Simulation summary

compound  symmetry  system  theory  remark  result
Zn2GaAl2  P-3m1  -  PBEsol  -  formation enthalpy 0.1 eV per atom
yttrium iron zinc carbide Y2FeZnC  P4/mmm, #123  -  HSE06  -  second-order elastic constant C33 362.7 GPa; second-order elastic constant C44 50.78 GPa; VRH Poisson's ratio 0.244; speed of sound (longitudinal, polycrystalline) 5.974 km/s; vt (polycrystal) 3.474 km/s; Debye temperature from elastic constants 440.3 K
Ba3Sb2O8  R-3m, #166  (0001) plane strained biaxially by +1.2%  HSE06  -  theoretical band-gap energy 4.7 eV
copper indium tin selenide CuInSnSe4  I-4, #82  -  PBEsol  without LO-TO splitting  maximum zone-center phonon frequency (no LO-TO splitting) 221 cm^-1
MoTi3C2Si2  Pmm2  -  HSE06  -  formation enthalpy -0.3 eV per atom
silver sodium yttrium chloride AgNa2YCl6  R3, #146  -  PBEsol  -  cell volume per atom 25 Å³ per atom
RaSrSeTe  R3m, #160  -  r²SCAN  -  hole conductivity effective mass (directional harmonic mean) 0.498 m0
Hf4CN3  Pmmm, #47  -  PBEsol  doubtful: two programs disagree under PBEsol  bulk elastic modulus 275 GPa